First-principles data

[DFT (PBEsol)] HfW2N [P4/nmm], on the lattice of HfTa2N: density of states within about 0.2 eV of the Fermi level = 0.557 states/eV per atom, shear modulus (Hill average) = 111.3 GPa, Young's modulus (Hill average) = 282.8 GPa, elastic constant C11 = 359.2 GPa, elastic constant C12 = 116.3 GPa, elastic constant C13 = 132.8 GPa
[r2SCAN meta-GGA] Mo3PtB4 [Pmmm]: density of states within about 0.2 eV of the Fermi level = 0.448 states/eV per atom